Calculated properties

Hf/1T-ZrS2 monolayer (single adatom) / r²SCAN+rVV10 / nearest-neighbor S distance at the lowest-energy site 2.39 Å / elevation above the unadsorbed surface's outermost atom at the energetically lowest site 0.93 Å / net Bader charge at the lowest-energy adsorption site 1.49 e / adatom spin moment magnitude (Hirshfeld) at the preferred adsorption site 0.31 Bohr magnetons
zinc blende BAs, As-on-B antisite neighboring As-site C, energetically preferred configuration in each charge state / DD-r²SCAN (remark: not checked against measurements) / lowest principal elastic dipole moment at charge -1 and EF = Ev (positive sign: defect expands the lattice) -4.7 eV / second-largest principal value of the elastic dipole tensor Pij at q = -1 with the Fermi level at the valence band edge (positive sign for expansion) -4.7 eV / largest principal value of the elastic dipole tensor in charge state -1 with the Fermi level at the VBM (positive for lattice expansion) 12.7 eV
otherwise passivated Si(111):H surface, reaction Br* + H* → HBr(g) (recombinative desorption) at two neighbouring top atoms (Si-Br and Si-H), in-plane supercell area of 1.15 nm² / r²SCAN+rVV10 / Δμ⊥ per cell after the step vs. the surface before it (positive outward, any gas product removed) 0.10 e Å
ferroelectric LiNbO3 in R3c, interstitial K / DD-RSH-CAM (remark: the guest may have taken a host atom's site) / nearest-neighbour K–O distance, charge state +1 2.33 Å / nearest-neighbour K–O distance, charge state 0 2.33 Å
the reaction TiCl4* → TiCl3* + Cl* on Al-terminated Al3Ti(110) precovered with 5.7 C2H5 per nm², 1.4 nm² cell / RPBE//rev-vdW-DF2 (remark: the program warned about an electronic state; the layer rearranges into a higher form than its reference, and a lower one may exist; only an estimate, as no saddle converged; the reactant is unbound in this method, so this means little) / activation energy from the adsorbed reactant 1.99 eV
amorphous In-Ga-Zn oxide (In:Ga:Zn = 1:2:1), O atom (bonded to 1 In and 2 Ga; 2.53 Å from the defect) at an O vacancy holding one H (charge -1; as H on metal; the missing O was bonded to 1 In and 2 Ga; nearest metals Ga at 1.9 Å, Ga at 1.9 Å, Zn at 3.0 Å, Ga at 3.1 Å and Ga at 3.2 Å) / HSE06 on r²SCAN geometries (remark: such values missed their lab check; a learned potential made the glass; it may ionize in a larger cell; metals trap two of the electrons, and in HSE06 such forms are almost never as stable as charge +1; includes a lasting rearrangement of the glass) / ¹⁷O quadrupolar coupling constant C_Q 5.29 MHz
cubic diamond (C), substitutional O atom neighboring a substitutional Sn atom, charge -1, spin 1/2, about C1 symmetry, nucleus: C with 3 C at 1.48 to 1.50 Å and 1 Sn at 2.52 Å, with the most spin / r²SCAN on HSE06 geometries / Voronoi atomic spin population ρ 0.615 electrons
Co1 Si2 in No. 225, Hf on Si's site near Si on Co's site / RPBE (remark: not checked against measurements) / formation energy relative to that of off-center Hf on Co's site -0.52 eV
gaseous Mn(CO)2, name: dicarbonylmanganese / G0W0@ωB97X-D3(BJ)//ωB97X-D3(BJ) (remark: not checked against measurements) / binding energy of occupied level 7 counted down from the HOMO, degenerate levels counted once 15.4 eV / binding energy of occupied level 8 counted down from the HOMO, degenerate levels counted once 18.4 eV / binding energy of occupied level 9 counted down from the HOMO, degenerate levels counted once 34.1 eV
amorphous La2O3 with one added Au atom, charge state +3, ground-state site in each structural model, averaged over models / DFT (r2SCAN) (remark: this method missed its lab check; a learned potential made the glass) / shortest Au–X distance (X = any atom) 1.99 Å
an O vacancy holding one H in amorphous In-Sn oxide (In:Sn = 1:1) / hybrid DFT (HSE06) (remark: a learned potential made the glass; not checked against measurements) / SD over sites of the vacancy-filling reaction energy per H atom, H2 gas as source, charge 0 before and +1 after filling, EF = E_CBM 0.35 eV / SD over sites of the vacancy-filling reaction energy per H atom, H2 gas as source, charge +2 before and +1 after filling, EF = E_CBM 0.37 eV
Si1 Ti1 in No. 62, Si-site Cu, element-rich limits at μi = μi(pure element) or where a vacancy formation energy reaches zero, other compounds neglected / RPBE on r²SCAN geometries (remark: not checked against measurements) / defect formation energy of dissolved Cu, Ti-rich chemical potentials, bulk Cu reference -0.29 eV / defect formation energy of dissolved Cu, Si-rich chemical potentials, bulk Cu reference 1.19 eV
reaction Rh(MeCp)(chd)* → Rh(cyclo[C(CH2)CHCHCHCH])(chd)* + H* on Rh(111) precovered with 7.6 O per nm², 1.57 nm² cell, chd: 1,3-cyclohexadiene / optB88-vdW//rev-vdW-DF2 (remark: the same calculation in rev-vdW-DF2 missed its lab check on clean surfaces' barriers; the layer has a lower arrangement that the search missed; the barrier may be too high, as the path starts above the reactants' lowest state; the layer rearranges into a higher form than its reference, and a lower one may exist; the search may have missed a lower arrangement of the layer; any barrier to entering the layer is left out) / TS energy vs. gas-phase reactant -0.23 eV
H2 on fluorinated bixbyite Y2O3(111) (3.1 bridging F/nm²), molecular adsorption, coverage 0.52 nm⁻² / r²SCAN+rVV10 / shortest H_ads–Y_surf bond distance 2.67 Å / largest H-H bond length change upon adsorption 0.009 Å
B-O bond of BF2-OSi(OH)3 (model cluster of borosilicate glass) cleaved in water by two HF units, associative route in 1 M pre-associated etchant with 3 extra explicit solvent waters / PBE0-D3(BJ)/SMD//B3LYP-D4 (remark: this method missed its lab check; rough, as its top isn't a saddle) / Gibbs energy of activation at 25 °C taken as the largest increase from the reactants or any preceding minimum 80.8 kJ mol⁻¹ / common logarithm of the transition-state theory (TST) rate per bond per second with 1 molar pre-associated etchant at 25 °C -1.4
amorphous SiC:H with a hydrogen content of 42 at.% (simulation cell Si40C44H60), reaction Si-C + CH3OH → Si-OCH3 + H-C of one molecule with one Si-C bond, minimum encountered when sampling such bonds / PBE0-D3(BJ) on r²SCAN+rVV10 geometries (remark: barely checked against measurements; the glass is a bond-switching model; probably about 0.2 eV too low, to judge by coupled cluster on molecules; the attacked bond doesn't fully break) / TS energy (relative to the isolated molecule and bare glass) 1.18 eV
vacancy-compensated La-doped Hf0.25Zr0.75O2 (monoclinic, P21/c) with 12.5% La on cation sites and 3.12% vacancies on O sites, zero stress, one Zr21Hf7La4O62 special quasirandom structure (SQS) / HSE06 on r²SCAN+rVV10 geometries (remark: not checked against measurements; the polar phase is strongly distorted) / highest occupied level relative to that of the polar Pca2_1 phase, aligned at the anions -0.10 eV / CBM position referenced to the CBM of the polar Pca21 phase, using anion alignment -0.14 eV
Si3N4/Si(111) interface with a nearby nitrogen vacancy, site in the amorphous Si3N4 film, 5.4 Å off interface 1, CN = 3 (Si) / hybrid DFT (HSE06) (remark: one site in one model) / M_tot (spin) for charge state 0 1 Bohr magnetons / minimum Si–Si distance across the vacancy (q = 0) 2.45 Å / largest Hirshfeld atomic magnetic moment, on Si, in charge state 0 0.52 Bohr magnetons
Al(CH3)Cl2* → Al(CH3)Cl* + Cl* on Al-precovered Al/Co-terminated CoAl(110) (13.2 Al/nm²), in-plane cell area 0.91 nm² / harmonic transition-state theory on r²SCAN+rVV10//rev-vdW-DF2 (remark: the same calculation in rev-vdW-DF2 missed its lab check on clean surfaces' barriers; a bond is so stretched that an adsorbate may be little more than its pieces; the saddle has no imaginary mode on a rigid slab; the slab's lower magnetic state isn't used; may be too fast, as any rise to the separated fragments isn't counted; a reactant or product has no intact minimum; further bonds break past the saddle) / log10 of the forward rate constant in s⁻¹ at 200 °C 9.2 / log10 of the forward rate constant in s⁻¹ at 300 °C 9.8 / log10 of the forward rate constant in s⁻¹ at 400 °C 10.1
wurtzite AlN, interstitial Au atom, defect charge +1, concentration 1e20 cm⁻³, carrier-phonon scattering not included / HSE06 (partly with r²SCAN force constants) + T-matrix and Boltzmann transport (remark: the same calculation in r2SCAN missed its lab check on dopants that give free carriers; the defect's scattering is probably a little low; rough, as an atom is too loosely held to be harmonic) / mean inverse phonon lifetime at 2 THz from defect-induced force-constant changes alone 1.0 ns⁻¹ / mean inverse phonon lifetime at 3 THz from defect-induced force-constant changes alone 10 ns⁻¹ / mean inverse phonon lifetime at 4 THz from defect-induced force-constant changes alone 120 ns⁻¹ / mean inverse phonon lifetime at 6 THz from defect-induced force-constant changes alone 140 ns⁻¹ / mean inverse phonon lifetime at 8 THz from defect-induced force-constant changes alone 160 ns⁻¹ / mean inverse phonon lifetime at 12 THz from defect-induced force-constant changes alone 220 ns⁻¹
α-GaN, Ga-site Ir, charge -1, spin 3/2, about C3v symmetry, nucleus: Ga with 4 N at 1.90 to 1.97 Å, 3.15 Å from the atom with the most spin, mean of 3 alike / DD-PBE0 on HSE06 geometries / ⁶⁹Ga quadrupole coupling constant -12.5 MHz / Voronoi atomic spin population ρ 0.011 electrons
the gas-phase oxygen transfer IrCl(CO)2 + N2O → IrOCl(CO)2 + N2 / transition-state theory with Eckart tunneling on r²SCAN-D4//ωB97X-D3(BJ) (remark: the same calculation in ωB97M-V missed its lab check on rates; part of the path wasn't followed, so the barrier may be higher; needs a change of spin, so may be far slower; strong spin-orbit coupling is left out; a far lower saddle may exist) / log10 k (k in cm³ molecule⁻¹ s⁻¹, 100 °C, singlet path, high-pressure limit) -24.8 / log10 k (k in cm³ molecule⁻¹ s⁻¹, 200 °C, singlet path, high-pressure limit) -22.3 / log10 k (k in cm³ molecule⁻¹ s⁻¹, 300 °C, singlet path, high-pressure limit) -20.6 / log10 k (k in cm³ molecule⁻¹ s⁻¹, 400 °C, singlet path, high-pressure limit) -19.4
bare Au(111), ordered monolayer of the carboxylic acid C12H24O3 (R-COOH → RCOO* + ½ H2, R = 11-hydroxyundecyl), 4.58 molecules per nm², 1 per cell / r²SCAN+rVV10 on rev-vdW-DF2 geometries (remark: not checked against measurements; without the herringbone reconstruction) / average reaction energy per adsorbate (uncoated surface and gas as reference, negative = favourable) -0.77 eV / bare-substrate work function 5.25 eV
reaction in which HO2⁻ in water oxidizes the silicon–silicon bond of the Si model cluster SiH(SiH3)2-SiH3, extra explicit H2O: 6, etchant: 1 mol/L, reaction type: multistep oxidation / r²SCAN-D4/SMD//B3LYP-D4 (remark: this method missed its lab check; the change with temperature is unreliable) / log10 of the reaction rate per bond in 1/s from the Eyring equation at 80 °C with 1 M etchant 5.3